Calculated properties

scalar-relativistic r2SCAN predicts that a two-atom system of uncharged Rh and Re in free space (most stable electronic state found) has an energy of the next electron configuration found above the lowest (0.4 Å apart) of 0.90 eV, an energy of the next electron configuration found above the lowest (0.45 Å apart) of 0.25 eV, an energy of the next electron configuration found above the lowest (0.5 Å apart) of 0.61 eV, an energy of the next electron configuration found above the lowest (0.6 Å apart) of 0.68 eV, an energy of the next electron configuration found above the lowest (0.8 Å apart) of 0.10 eV and an energy of the next electron configuration found above the lowest (0.9 Å apart) of 0.37 eV.
HSE06 + Boltzmann transport with a constant relaxation time predicts that Ca3Ga5 (space group Cmcm) (r2SCAN structure, axes a < b < c) (remark: the same calculation in r2SCAN missed its lab check on Hall coefficients for a constant mean free path; so anisotropic that a polycrystal's value can lie far from the mean) has an ordinary weak-field Hall coefficient at 295 K (negative if electron-like) (field along a) of -3.60 ×10⁻¹⁰ m³/C, an ordinary weak-field Hall coefficient at 295 K (negative if electron-like) (field along b) of 6.76 ×10⁻¹⁰ m³/C, an ordinary weak-field Hall coefficient at 295 K (negative if electron-like) (field along c) of 10.8 ×10⁻¹⁰ m³/C and an ordinary weak-field Hall coefficient at 295 K (negative if electron-like) (averaged over directions) of 4.64 ×10⁻¹⁰ m³/C.
rev-vdW-DF2//r2SCAN+rVV10 gives the reaction Ru(PhEt)(Et-chd) → C16H21Ru* + H* (by C-H scission; Ru(PhEt)(Et-chd) = (1-ethyl-1,4-cyclohexadiene)(ethylbenzene)ruthenium) on bare W(110) (1.13 nm² cell) (remark: not checked against measurements) a reaction energy (from the separated reactants to the adsorbed products) of -5.32 eV.
LDA on r2SCAN geometries gives the (0001) I1 intrinsic stacking fault in Cd (elemental cadmium) (space group #194) (remark: not checked against measurements) a fault energy of 34.8 mJ/m².
ωB97M-V//r2SCAN+rVV10 gives the reaction [C2H5O]* + MoO2Cl2 → Cl* + [C2H5O]MoO2Cl at a full inhibitor layer of ethanol (bound by EtOH + OH* → C2H5O* + H2O; 4.1 per nm²), less one molecule per cell, on amorphous TiO<sub>2</sub> surface with an OH density of 4.1 nm⁻² (1.46 nm² surface unit cell) (remark: not checked against measurements; one patch of a glass that a learned potential made) a reaction energy (from the separated reactants to the separated products) of 0.07 eV.
ωB97M-V//ωB97X-D3(BJ) predicts that the reaction CH<sub>2</sub>F<sub>2</sub>(g) + e⁻ → CH<sub>2</sub>F⁺(g) + F(g) + 2e⁻ has a thermochemical threshold energy at 0 K of 14.05 eV.
r2SCAN+rVV10 gives the reaction AlMe2(OiPr) → AlMe(OiPr)* + Me* (AlMe2(OiPr) = isopropoxodimethylaluminium) at a full inhibitor layer of acetylacetone (enol) (bound by Hacac → C5H7O2* + ½ H2; 2.7 per nm²) on clean (111) facet of Cu (1.48 nm² surface unit cell) (remark: not checked against measurements; the inhibitors move aside, over an unknown barrier; the top may be a constrained point on the way into the layer) a transition-state energy (relative to the separated reactants) of -0.23 eV and a shift of the transition-state energy by the inhibitor (inhibited less uninhibited surface, each at its best site) of 1.01 eV.
PBE0-D3(BJ) predicts that the gas-phase reaction SiH4 + H2S → SiH3(SH) + H2 (remark: not checked against measurements; the barrier from the reactants' complex may be much higher) has an activation enthalpy at 298 K (one step, from separated reactants) of 179.3 kJ/mol and an activation entropy at 298 K and 1 bar (one step, from separated reactants) of -120 J/(mol K).
r2SCAN + dilute-defect thermodynamics predicts that Al vacancy in Al2Ti (space group Cmmm) (site of multiplicity 2 and symmetry mmm, lowest such form found, with the a axis shorter than b) (remark: this method missed its lab check on diffusion in compounds; uses lower magnetic states in which it wasn't relaxed) has an effective (Arrhenius) formation energy at 300 °C (stoichiometric crystal) of 1.80 eV, an effective (Arrhenius) formation energy at 300 °C (0.2 at.% excess Al) of 2.19 eV and an effective (Arrhenius) formation energy at 300 °C (0.2 at.% excess Ti) of 1.41 eV.
DD-r2SCAN predicts that the (Ti<sub>Ga</sub> + N<sub>O</sub>) complex in monoclinic gallium sesquioxide (most stable geometry for each charge state) (remark: the pair may not be bound; not checked against measurements) has a relaxation volume (charge +2, Fermi level at the valence band top) of 5.3 Å³, a relaxation volume (charge +2, Fermi level at the conduction band bottom) of 19.6 Å³, a slope of the formation energy with tensile biaxial strain in the (001) plane (charge +2, Fermi level at the valence band top) of -213 meV/% and a slope of the formation energy with tensile strain under uniaxial stress along [100] (charge +2, Fermi level at the valence band top) of -110 meV/%.
ωB97M-V//ωB97X-D3(BJ) predicts that gaseous SnMe3(SiMe3) (name: trimethyl(trimethylsilyl)tin) has a change in the cation's energy on relaxing from the neutral's geometry of -0.82 eV.
PBE0-D3(BJ)/SMD//B3LYP-D4 gives the formation of H<sub>2</sub>O and Ga(OH)<sub>2</sub>(OAsH<sub>2</sub>)(H<sub>2</sub>O) from H<sub>2</sub>O<sub>2</sub> and Ga(OH)<sub>2</sub>(AsH<sub>2</sub>)(H<sub>2</sub>O) in aqueous solution (solutes in molecular (undissociated) form, 1 M in pure water, implicit solvation only) (remark: checked against only a few measurements) a Gibbs energy of reaction at 25 °C of -292.1 kJ/mol.